Computed values

## CuIn2GeO6 (No. 187)
DFT (r2SCAN) results
magnetization M: 0.12 μB per atom

## Sc2Cr5B2C2 (No. 55)
DFT (PBE) results
magnetization M: 0.04 μB per atom

## MoTa2VO8 (No. 8), +1% biaxial strain in the (001) plane, other dimensions held
DFT (r2SCAN) results
magnetization M: 0.25 μB per atom

## HfMoSe2Te2, 2D form
DFT (PBE) results
magnetization M: 0.05 μB per atom

## VPtSe4 (P-3m1)
PBE+D3(BJ) results
magnetization M: 0.21 μB per atom

## ZrMnSn2 (Pmm2), spins alternating (001) planes
DFT (PBE) results
magnetization M: 0.00 μB per atom

## Li12Mn4SO11 (No. 38)
r2SCAN+rVV10 results
remark: not the ground state
magnetization M: 0.57 μB per atom

## Cu2CdSnO4 (P-3m1), +0.5% biaxial strain in the (10-10) plane
DFT (PBEsol) results
remark: doubtful
magnetization M: 0.07 μB per atom